Calculated properties

r²SCAN predicts that Rh$_{5}$TiCa$_{2}$Si$_{2}$ (space group #127) has an imaginary part of the interband dielectric function at 3 eV of 15 and an imaginary part of the interband dielectric function at 5 eV of 7.5.
r²SCAN predicts that Ni3Zn2Ge (space group Cmmm) has an imaginary part of the interband dielectric function at 0.5 eV of 48, an imaginary part of the interband dielectric function at 0.75 eV of 18, an imaginary part of the interband dielectric function at 1 eV of 11, an imaginary part of the interband dielectric function at 1.25 eV of 11, an imaginary part of the interband dielectric function at 1.5 eV of 11 and an imaginary part of the interband dielectric function at 2 eV of 11.
r²SCAN gives ZrPt6Cu5 (space group Cmmm) an imaginary part of the interband dielectric function at 0.5 eV of 72, an imaginary part of the interband dielectric function at 0.75 eV of 47, an imaginary part of the interband dielectric function at 1 eV of 38, an imaginary part of the interband dielectric function at 1.25 eV of 30, an imaginary part of the interband dielectric function at 1.5 eV of 27 and an imaginary part of the interband dielectric function at 2 eV of 20.
r²SCAN gives Y$_{3}$GeO$_{2}$ (space group #71) an imaginary part of the interband dielectric function at 0.5 eV of 27, an imaginary part of the interband dielectric function at 0.75 eV of 15, an imaginary part of the interband dielectric function at 1 eV of 9.3, an imaginary part of the interband dielectric function at 1.25 eV of 8.8, an imaginary part of the interband dielectric function at 1.5 eV of 7.6 and an imaginary part of the interband dielectric function at 2 eV of 5.6.